1. wurtzite aluminum nitride (P6_3mc, hexagonal), (Y_Al + Vac_N) complex, charge +2, spin 1/2, about Cs symmetry, nucleus: N with 4 Al at 1.84 to 1.92 Å, 1.84 Å from the atom with the most spin, mean of 2 alike: HSE06 isotropic ¹⁴N hfcc 7.87 MHz, dipolar hyperfine coupling T of ¹⁴N (A∥ = A_iso + 2T) 2.02 MHz, quadrupolar coupling constant CQ for nitrogen-14 0.47 MHz, EFG asymmetry parameter η 0.44, atomic spin population (Voronoi partitioning) 0.039 electrons, atomic s spin population ρs (PAW sphere) 0.003 electrons